DFT results

At the r2SCAN level, the (100) surface of W3TeO12 [P1] (ending in 2 O over O and 2 W, from the bulk band edges) shows an ionization energy of 9.17 eV.
According to HSE06, the (101) surface plane of Hf₃Ni₄Sb₄ [I4̄2m, No. 121] (a half-occupied layer of Sb termination above Ni, from the bulk band edges) has an ionization energy of 4.67 eV.
According to HSE06, the (010) surface of MgZnSe2 [Cm] (ending in MgZnSe2 over MgZnSe2, from the bulk band edges) has an ionization energy of 6.57 eV.
At the r²SCAN+rVV10 level, the (210) surface plane of ordered GaSb₀.₂₅As₀.₇₅ [P4̄3m, No. 215] (a half-occupied layer of Ga termination above SbAs, from the bulk band edges) shows an ionization energy of 4.73 eV.
At the r2SCAN level, the (210) surface plane of BiIrS [P2₁3, No. 198] (Ir termination above Bi₂S₂, from the bulk band edges) shows an ionization energy of 4.84 eV.
At the r2SCAN level, the (10-14) surface of MnCN2 [R-3m] (ending in N over MnC, from the bulk band edges) shows an ionization energy of 5.17 eV.
According to r2SCAN, the (101̄1) surface plane of Sr₃(BO₃)As [P6₃/mmc, No. 194] (a half-occupied layer of As termination above Sr, from the bulk band edges) has an ionization energy of 3.22 eV.
At the r2SCAN level, the (001) surface of Lu2TiO5 [Pnma] (ending in LuO over O, from the bulk band edges) shows an ionization energy of 5.67 eV.
At the r²SCAN+U level, the (110) surface of CaMnSi2O6 [C2/c] (ending in O over Mn, from the bulk band edges) shows an ionization energy of 5.91 eV.
At the HSE06 level, the (110) surface plane of K₂S₃ [Cmc2₁, No. 36] (K termination above S and S, from the bulk band edges) shows an ionization energy of 4.47 eV.
At the HSE06 level, the (001) surface plane of ScNbCo₂Bi₂ [Pmn2₁, No. 31] (a half-occupied layer of Co termination above ScBi, from the bulk band edges) shows an ionization energy of 4.02 eV.
At the HSE06 level, the (101̄2) surface plane of Cu₃PO₄ [P3̄m1, No. 164] (2 O (out of Cu₂O₂) termination above Cu, P, a half-occupied layer of O, 2 Cu (out of Cu₂O₂) and O, from the bulk band edges) shows an ionization energy of 6.45 eV.
At the HSE06 level, the (110) surface plane of AgGaGeO₄ [I4̄, No. 82] (O termination above AgGa, from the bulk band edges) shows an ionization energy of 8.02 eV.
According to r2SCAN, the (101̄2) surface plane of hexagonal Li₂O₂ (O termination above Li, from the bulk band edges) has an ionization energy of 5.36 eV.
According to HSE06, the (110) surface of BaSi6ON8 [Imm2] (ending in half a plane of Ba over N, from the bulk band edges) has an ionization energy of 5.52 eV.
According to HSE06, the (010) surface of CsSCN [Pnma] (ending in CsSCN over CsSCN, from the bulk band edges) has an ionization energy of 5.96 eV.